{"formula": "MgZn₂In₂Se₆", "sg": "P1, no. 1", "xc": "HSE06", "calculated electronic band gap [eV]": 1.9}
{"formula": "Pd₂AuInSn", "sg": "P3m1, no. 156", "xc": "MACE-MPA-0 (machine-learned potential)", "B0 [GPa]": 86}